DFT results

crystal  symmetry  case  theory  remark  result  observed
V-Cu-Al compound VCuAl  #107  using the TaCuAl cell parameters  DFT (LDA)  -  mean density of states in a window of roughly ±0.2 eV centred on EF 0.645 states/eV per atom; average band velocity magnitude at EF 2.984 10⁵ m/s  -
In5GaP5As  P3m1  -  DFT-PBEsol  doubtful: the gap is so narrow that the bands may be crossed or inverted  calculated direct band gap 0.143 eV  -
K3BrI2  P-3m1  -  PBEsol+D3(BJ)  -  mean atomic volume 37.3 Å3/atom  -
zinc indium tin phosphide ZnIn₂SnP₄  #121  -  PBEsol+D3(BJ)  -  calculated band gap 0.77 eV  -
K2NaZnF6  I4/m  -  DFT-r2SCAN  doubtful  polycrystalline shear modulus in the Voigt-Reuss-Hill approximation 22.91 GPa; polycrystalline Young's modulus (Hill) 59.64 GPa; C11 79.27 GPa; C12 40.91 GPa; C13 30.24 GPa; C33 90.26 GPa  -
ordered CdS₀.₈Te₀.₂  #156  -  MACE-MPA-0 (machine-learned potential)  -  C44 12.01 GPa; polycrystalline Poisson's ratio ν (Hill average) 0.362; isotropic aggregate VP 3.608 km s⁻¹; polycrystalline shear wave velocity 1.680 km s⁻¹; θD from elastic constants 184.9 K  -
Ge₂TiF₈  #12  -  DFT (LDA)  doubtful: it relaxed to a cell whose proportions differ from the given one's by over 8%; without LO-TO splitting  ω_max(Γ) 616 cm^-1  -
B3 BeS  -  -  HSEsol  -  calculated band gap 3.95 eV  band gap = 5.5 eV